Crystal  Symmetry  Functional  Result
C16H15AgClN3  P-1, No. 2  r²SCAN+rVV10  hole effective mass at 6 degrees from the crystallographic a direction 15 m_e; hole eff. mass (7° from ab-plane normal) 33 m_e
C7H7MnN7O  Cc, No. 9  r²SCAN+rVV10  hole eff. mass (11° from bc-plane normal) 13 m_e; hole effective mass along b 28 m_e; m* of holes at 11° from the c-axis 33 m_e
C2H7N3S  P21/c, No. 14  r²SCAN+rVV10  hole effective mass along b 4.2 m_e; m* of holes at 12° from the c-axis 4.6 m_e; hole eff. mass (12° from bc-plane normal) 9.4 m_e
NiCo(PO4)2  P21/m, No. 11  r²SCAN+U  hole effective mass along b 5.6 m_e; hole eff. mass (20° from ab-plane normal) 20 m_e; hole effective mass at 20 degrees from the crystallographic a direction 36 m_e
Gd3NCl6  P-1, No. 2  r2SCAN  hole effective mass at 15° from [1−10] 6.2 m_e; hole effective mass at 9° from [011] 13 m_e; hole effective mass at 2° from [11−1] 18 m_e
C8H6O5Zn  C2/c  r²SCAN+rVV10  c-axis hole effective mass 1.1 m_e; hole effective mass along b 2.1 m_e
CoRuF6  P1, No. 1  r²SCAN+U  effective hole mass mh parallel to [1−10] 16 m_e
Rb2KCuO2  Pnnm, No. 58  r2SCAN  effective hole mass parallel to a 9.6 m_e; c-axis hole effective mass 16 m_e; hole effective mass along b 39 m_e